Computed values

With the Boltzmann equation for a metal (on r²SCAN's electron-phonon coupling, with PBEsol's spin-orbit correction), we obtain for Sc5Te8 (space group C2/m) an electron mean free path λ at 300 K (r2SCAN, with any SOC correction) of 8.8 nm, a ρph(300 K) of 67.29 uOhm cm, a line resistivity at 8 nm linewidth and 300 K (square cross-section, r2SCAN with any spin-orbit coupling correction) of 109.8 uOhm cm, an electron transport relaxation time τtr at 300 K (Drude model, r2SCAN, incl. any SOC correction) of 20.7 fs, a r2SCAN electrical resistivity anisotropy ratio (max/min, including any SOC correction) of 2.18 and a r2SCAN electron-phonon resistivity at 300 K in the lowest-resistivity direction, including any SOC correction of 55.05 uOhm cm.

With phonons alone in r²SCAN, at 300 K, we obtain for Sr2NiSi3 (space group P-62m) an electron mean free path λ at 300 K (r2SCAN, with any SOC correction) of 6.0 nm and a phonon contribution to the electrical resistivity at 300 K at the r2SCAN level, with any spin-orbit coupling (SOC) correction included of 35.84 uOhm cm.

With the Boltzmann equation for a metal (on r²SCAN's electron-phonon coupling, with PBEsol's spin-orbit correction), we obtain for Sn4La10O3 (space group I4/mmm) an electron mean free path λ at 300 K (r2SCAN, with any SOC correction) of 2.3 nm, a ρph(300 K) of 88.89 uOhm cm, a line resistivity at 8 nm linewidth and 300 K (square cross-section, r2SCAN with any spin-orbit coupling correction) of 75.2 uOhm cm, an electron transport relaxation time τtr at 300 K (Drude model, r2SCAN, incl. any SOC correction) of 5.7 fs, a r2SCAN electrical resistivity anisotropy ratio (max/min, including any SOC correction) of 3.89 and a r2SCAN electron-phonon resistivity at 300 K in the lowest-resistivity direction, including any SOC correction of 66.88 uOhm cm.

With the Boltzmann equation for a metal (on r²SCAN's electron-phonon coupling, with PBEsol's spin-orbit correction), we obtain for Sn4LiSe5 (space group I4/m) an electron mean free path λ at 300 K (r2SCAN, with any SOC correction) of 2.7 nm, a phonon contribution to the electrical resistivity at 300 K at the r2SCAN level, with any spin-orbit coupling (SOC) correction included of 110.96 uOhm cm, a line resistivity at 8 nm linewidth and 300 K (square cross-section, r2SCAN with any spin-orbit coupling correction) of 88.3 uOhm cm, a Drude relaxation time at 300 K of 4.0 fs, a r2SCAN electrical resistivity anisotropy ratio (max/min, including any SOC correction) of 2.16 and a r2SCAN electron-phonon resistivity at 300 K in the lowest-resistivity direction, including any SOC correction of 71.25 uOhm cm.